DFT results

Cr on C's site in C (space group Fd-3m) (charge 0, spin 1, about Td symmetry, nucleus: C with 4 C at 1.54 to 1.56 Å, 2.96 Å from the atom with the most spin, mean of 12 alike) was studied in DD-PBE0 on HSE06 geometries, where its ¹³C Fermi contact term a equals -0.71 MHz, its ¹³C anisotropic hyperfine parameter b (A∥ = a + 2b) equals 0.80 MHz and its atomic spin population (Voronoi partitioning) equals -0.001 electrons.
Within DD-PBE0 on HSE06 geometries, the B_Si-Mg_Si associate in 4H-silicon carbide (4H polytype, charge 0, spin 3/2, on the quasi-cubic site of Si and the quasi-cubic site of Si, about C1 symmetry, nucleus: C with 3 Si at 1.85 to 1.87 Å and 1 Mg at 2.12 Å, 3.52 Å from the atom with the most spin, mean of 2 alike) (remark: the ground state is unsure) is found to have a ¹³C Fermi contact term a of 11.0 MHz, a ¹³C anisotropic hyperfine parameter b (A∥ = a + 2b) of 13.0 MHz and an atomic spin population (Voronoi partitioning) of 0.421 electrons.